Task: estimate the LDA on PBEsol geometries result for manganese atoms randomly occupying copper lattice sites in Cu (copper) (space group Fm3̄m) (2.9 per 100 host sites, ferromagnetic initial configuration) (remark: from only two cells).
Answer: mean absolute value of the on-site magnetic moments m_i 0.10 Bohr magnetons and maximum magnitude of the on-site magnetic moment 3.27 Bohr magnetons

Q: What does PBEsol give for boron atoms randomly occupying silicon lattice sites in CoSi (cobalt monosilicide) (space group P2₁3) (defect site fraction 6.2/100 overall, 12% on Si sites, spin-polarized with FM initial guess)?
A: The mean absolute value of the on-site magnetic moments m_i is 0.02 Bohr magnetons and the maximum magnitude of the on-site magnetic moment is 0.34 Bohr magnetons.

Q: What does PBEsol give for cobalt atoms randomly occupying aluminum lattice sites in CoAl (cobalt aluminide) (space group Pm3̄m) (defect site fraction 2.8/100 overall, 6% on Al sites, spin-polarized with FM initial guess)?
A: The mean absolute value of the on-site magnetic moments m_i is 0.09 Bohr magnetons and the maximum magnitude of the on-site magnetic moment is 1.65 Bohr magnetons.